Calculations on NiAs-type CrTe (space group P6_3/mmc) with DFT (PBE) yield a site magnetic moment (max.) of 3.65 μB, a volume magnetization μ_0M of 0.97 T, a magnitude of the spin polarization at the Fermi level of 38 % and a ferromagnetic stabilization energy relative to the lowest competing magnetic order of 9 meV per magnetic atom. As measured, CrTe (P63/mmc) has an ordered moment of 2.45 μB (NiAs type, for Cr) and a saturation magnetisation of 0.302 T (298 K).

With DFT (r2SCAN), we obtain for monoclinic Au3 Er11 (space group P2_1/m) (remark: 4f moments left out; the magnetic order is undecided) a site magnetic moment (max.) of 0.23 μB, a volume magnetization μ_0M of 0.04 T and a magnitude of the spin polarization at the Fermi level of 3 %.

Calculations on Na2PdPtH6 (space group Fm-3m) with hybrid DFT (HSE06) yield a site magnetic moment (max.) of 0.06 μB and a volume magnetization μ_0M of 0.01 T.

With DFT (r2SCAN), we obtain for CuPdO2 (space group Pmmm) a site magnetic moment (max.) of 0.51 μB, a volume magnetization μ_0M of 0.00 T, a magnitude of the spin polarization at the Fermi level of 0.0 % and a ferromagnetic stabilization energy relative to the lowest competing magnetic order of -32 meV per magnetic atom.

Calculations on orthorhombic Cr3 Li9 N8 (space group Pmm2) with DFT (r2SCAN) yield a site magnetic moment (max.) of 1.64 μB, a volume magnetization μ_0M of 0.00 T and a ferromagnetic stabilization energy relative to the lowest competing magnetic order of -20 meV per magnetic atom.

Calculations on monoclinic Al3 Li3 Ni4 O10 (space group P2/m) with r2SCAN+U yield a site magnetic moment (max.) of 1.65 μB, a volume magnetization μ_0M of 0.00 T and a ferromagnetic stabilization energy relative to the lowest competing magnetic order of -115 meV per magnetic atom.

With HSE06+D3, we obtain for orthorhombic Cl2 I1 W1 (space group Amm2) a site magnetic moment (max.) of 1.38 μB, a volume magnetization μ_0M of 0.00 T and a ferromagnetic stabilization energy relative to the lowest competing magnetic order of -87 meV per magnetic atom.

With DFT (r2SCAN), we obtain for LuMn2Si2C (space group P4/mmm) a site magnetic moment (max.) of 2.08 μB, a volume magnetization μ_0M of 0.00 T, a magnitude of the spin polarization at the Fermi level of 0.0 % and a ferromagnetic stabilization energy relative to the lowest competing magnetic order of -95 meV per magnetic atom.

With r2SCAN+U+rVV10, we obtain for orthorhombic Br3 H1 I2 W2 (space group Ama2) a site magnetic moment (max.) of 1.05 μB, a volume magnetization μ_0M of 0.00 T and a ferromagnetic stabilization energy relative to the lowest competing magnetic order of -465 meV per magnetic atom.

With DFT (r2SCAN), we obtain for cubic Mn3 N4 Si1 (space group P-43m) (remark: the magnetic order is undecided) a site magnetic moment (max.) of 3.43 μB, a volume magnetization μ_0M of 0.41 T and a magnitude of the spin polarization at the Fermi level of 100 %.

Calculations on cubic Gd1 Ni1 Sb1 (space group F-43m) with DFT (r2SCAN) yield a site magnetic moment (max.) of 7.04 μB, a volume magnetization μ_0M of 0.00 T and a ferromagnetic stabilization energy relative to the lowest competing magnetic order of -4 meV per magnetic atom.

With DFT (r2SCAN), we obtain for cubic Mn1 Os1 (space group Pm-3m) a site magnetic moment (max.) of 3.26 μB, a volume magnetization μ_0M of 1.31 T and a magnitude of the spin polarization at the Fermi level of 81 %.